Q: What does RPBE give for Zr at a Σ = 13 (31-40)[0001] symmetric tilt GB in hexagonal close-packed Ru (Γ = 1/0.83 atoms/nm²) (remark: only its sign in r2SCAN was checked against measurements; the host has moments that may be an artifact)?
A: The Rice-Wang change in the work of separation per solute atom (negative if embrittling) (solute left where the cleavage finds it) is 0.20 eV.

Task: estimate the GGA-PBEsol result for Sb segregated at the Σ5 (310)[001] symmetric tilt grain boundary in bcc Mo (Γ = 1/0.78 atoms/nm²) (remark: only its sign in r2SCAN was checked against measurements).
Answer: Rice-Wang change in the work of separation per solute atom (negative if embrittling) (solute left where the cleavage finds it) -2.44 eV